We ran HSE06 + spin-orbit coupling on mobile electrons in AlCaHSi [No. 156] and found that its Seebeck coefficient at 900 K and a carrier concentration of 1e+18 cm⁻³ is -575 μV K⁻¹, its Seebeck coefficient at 900 K and a carrier concentration of 1e+19 cm⁻³ is -460 μV K⁻¹, its Seebeck coefficient at 900 K and a carrier concentration of 1e+20 cm⁻³ is -265 μV K⁻¹ and its Seebeck coefficient at 900 K and a carrier concentration of 1e+21 cm⁻³ is -93 μV K⁻¹.
When mobile electrons in cesium trifluoromethanolate [No. 14] is calculated with HSE06 + spin-orbit coupling, the Seebeck coefficient at 900 K and a carrier concentration of 1e+18 cm⁻³ is -557 μV K⁻¹, the Seebeck coefficient at 900 K and a carrier concentration of 1e+19 cm⁻³ is -360 μV K⁻¹ and the Seebeck coefficient at 900 K and a carrier concentration of 1e+20 cm⁻³ is -175 μV K⁻¹.
We ran r2SCAN + spin-orbit coupling on mobile electrons in Ga2P2Sr [No. 166] (remark: The undoped crystal's own electrons and holes change the coefficient by 10 μV/K or more up to 10¹⁹ per cm³ at 600 K and up to 10¹⁹ at 900 K, and the second set's often at heavier doping and lower temperature too. Those values hang on the gap, and on giving electrons and holes the same relaxation time. r2SCAN usually makes a gap too narrow. HSE06 gives these bands a gap of 0.56 eV) and found that its Seebeck coefficient at 900 K and a carrier concentration of 1e+18 cm⁻³ is -19 μV K⁻¹, its Seebeck coefficient at 900 K and a carrier concentration of 1e+19 cm⁻³ is -172 μV K⁻¹, its Seebeck coefficient at 900 K and a carrier concentration of 1e+20 cm⁻³ is -272 μV K⁻¹ and its Seebeck coefficient at 900 K and a carrier concentration of 1e+21 cm⁻³ is -112 μV K⁻¹.
When positive charge carriers (holes) in C6H6N4O3Pb [No. 2] is calculated with HSE06 + spin-orbit coupling, the Seebeck coefficient at 900 K and a carrier concentration of 1e+18 cm⁻³ is 773 μV K⁻¹, the Seebeck coefficient at 900 K and a carrier concentration of 1e+19 cm⁻³ is 574 μV K⁻¹, the Seebeck coefficient at 900 K and a carrier concentration of 1e+20 cm⁻³ is 375 μV K⁻¹ and the Seebeck coefficient at 900 K and a carrier concentration of 1e+21 cm⁻³ is 174 μV K⁻¹.
We ran HSE06 + spin-orbit coupling on holes in KAl2(PO4)2F·4H2O [Pba2] (remark: The holes are so heavy that they may hop rather than move in bands, which the calculation assumes) and found that its Seebeck coefficient at 900 K and a carrier concentration of 1e+18 cm⁻³ is 850 μV K⁻¹, its Seebeck coefficient at 900 K and a carrier concentration of 1e+19 cm⁻³ is 652 μV K⁻¹, its Seebeck coefficient at 900 K and a carrier concentration of 1e+20 cm⁻³ is 453 μV K⁻¹ and its Seebeck coefficient at 900 K and a carrier concentration of 1e+21 cm⁻³ is 252 μV K⁻¹.
When mobile electrons in barium molybdate(VI) [No. 141] is calculated with HSE06 + spin-orbit coupling, the Seebeck coefficient at 900 K and a carrier concentration of 1e+18 cm⁻³ is -646 μV K⁻¹, the Seebeck coefficient at 900 K and a carrier concentration of 1e+19 cm⁻³ is -448 μV K⁻¹, the Seebeck coefficient at 900 K and a carrier concentration of 1e+20 cm⁻³ is -254 μV K⁻¹ and the Seebeck coefficient at 900 K and a carrier concentration of 1e+21 cm⁻³ is -91 μV K⁻¹.
We ran r2SCAN + spin-orbit coupling on mobile electrons in LiNaS [No. 129] and found that its Seebeck coefficient at 900 K and a carrier concentration of 1e+18 cm⁻³ is -502 μV K⁻¹, its Seebeck coefficient at 900 K and a carrier concentration of 1e+19 cm⁻³ is -307 μV K⁻¹ and its Seebeck coefficient at 900 K and a carrier concentration of 1e+20 cm⁻³ is -135 μV K⁻¹.
We ran r2SCAN + spin-orbit coupling on electrons in CH4N3Rb [Pnma] and found that its Seebeck coefficient at 900 K and a carrier concentration of 1e+18 cm⁻³ is -773 μV K⁻¹, its Seebeck coefficient at 900 K and a carrier concentration of 1e+19 cm⁻³ is -575 μV K⁻¹, its Seebeck coefficient at 900 K and a carrier concentration of 1e+20 cm⁻³ is -376 μV K⁻¹ and its Seebeck coefficient at 900 K and a carrier concentration of 1e+21 cm⁻³ is -176 μV K⁻¹.
When positive charge carriers (holes) in B2Ga2O7Sr [No. 155] is calculated with HSE06 + spin-orbit coupling (remark: The holes are so heavy that they may hop rather than move in bands, which the calculation assumes), the Seebeck coefficient at 900 K and a carrier concentration of 1e+18 cm⁻³ is 855 μV K⁻¹, the Seebeck coefficient at 900 K and a carrier concentration of 1e+19 cm⁻³ is 657 μV K⁻¹, the Seebeck coefficient at 900 K and a carrier concentration of 1e+20 cm⁻³ is 458 μV K⁻¹ and the Seebeck coefficient at 900 K and a carrier concentration of 1e+21 cm⁻³ is 257 μV K⁻¹.
We ran r2SCAN + spin-orbit coupling on electrons in Ga3AsTe2Se [Cm] (remark: The undoped crystal's own electrons and holes change the coefficient by 10 μV/K or more up to 10¹⁸ per cm³ at 900 K, and the second set's often at heavier doping and lower temperature too. Those values hang on the gap, and on giving electrons and holes the same relaxation time. r2SCAN usually makes a gap too narrow. HSE06 gives these bands a gap of 1.31 eV) and found that its Seebeck coefficient at 900 K and a carrier concentration of 1e+18 cm⁻³ is -542 μV K⁻¹, its Seebeck coefficient at 900 K and a carrier concentration of 1e+19 cm⁻³ is -368 μV K⁻¹, its Seebeck coefficient at 900 K and a carrier concentration of 1e+20 cm⁻³ is -197 μV K⁻¹ and its Seebeck coefficient at 900 K and a carrier concentration of 1e+21 cm⁻³ is -76 μV K⁻¹.
We ran HSE06 + spin-orbit coupling on mobile electrons in AgBa2Bi [No. 225] and found that its Seebeck coefficient at 900 K and a carrier concentration of 1e+18 cm⁻³ is -25 μV K⁻¹, its Seebeck coefficient at 900 K and a carrier concentration of 1e+19 cm⁻³ is -64 μV K⁻¹, its Seebeck coefficient at 900 K and a carrier concentration of 1e+20 cm⁻³ is -182 μV K⁻¹ and its Seebeck coefficient at 900 K and a carrier concentration of 1e+21 cm⁻³ is -70 μV K⁻¹.
We ran HSE06 + spin-orbit coupling on mobile electrons in rhodium bromide [No. 12] and found that its Seebeck coefficient at 900 K and a carrier concentration of 1e+18 cm⁻³ is -814 μV K⁻¹, its Seebeck coefficient at 900 K and a carrier concentration of 1e+19 cm⁻³ is -616 μV K⁻¹, its Seebeck coefficient at 900 K and a carrier concentration of 1e+20 cm⁻³ is -419 μV K⁻¹ and its Seebeck coefficient at 900 K and a carrier concentration of 1e+21 cm⁻³ is -227 μV K⁻¹.
When mobile electrons in AsCaFMgO4 [No. 15] is calculated with r2SCAN + spin-orbit coupling, the Seebeck coefficient at 900 K and a carrier concentration of 1e+18 cm⁻³ is -547 μV K⁻¹, the Seebeck coefficient at 900 K and a carrier concentration of 1e+19 cm⁻³ is -350 μV K⁻¹ and the Seebeck coefficient at 900 K and a carrier concentration of 1e+20 cm⁻³ is -167 μV K⁻¹.
When positive charge carriers (holes) in B1 baria is calculated with HSE06 + spin-orbit coupling, the Seebeck coefficient at 900 K and a carrier concentration of 1e+18 cm⁻³ is 830 μV K⁻¹, the Seebeck coefficient at 900 K and a carrier concentration of 1e+19 cm⁻³ is 632 μV K⁻¹, the Seebeck coefficient at 900 K and a carrier concentration of 1e+20 cm⁻³ is 435 μV K⁻¹ and the Seebeck coefficient at 900 K and a carrier concentration of 1e+21 cm⁻³ is 248 μV K⁻¹.
When electrons in DyCuOSe [P4/nmm] is calculated with hybrid DFT (HSE06), the Seebeck coefficient at 900 K and a carrier concentration of 1e+18 cm⁻³ is -476 μV K⁻¹, the Seebeck coefficient at 900 K and a carrier concentration of 1e+19 cm⁻³ is -283 μV K⁻¹ and the Seebeck coefficient at 900 K and a carrier concentration of 1e+20 cm⁻³ is -129 μV K⁻¹.
We ran r2SCAN + spin-orbit coupling on positive charge carriers (holes) in α-cesium hydrogen fluoride [No. 140] and found that its Seebeck coefficient at 900 K and a carrier concentration of 1e+18 cm⁻³ is 894 μV K⁻¹, its Seebeck coefficient at 900 K and a carrier concentration of 1e+19 cm⁻³ is 695 μV K⁻¹, its Seebeck coefficient at 900 K and a carrier concentration of 1e+20 cm⁻³ is 497 μV K⁻¹ and its Seebeck coefficient at 900 K and a carrier concentration of 1e+21 cm⁻³ is 301 μV K⁻¹.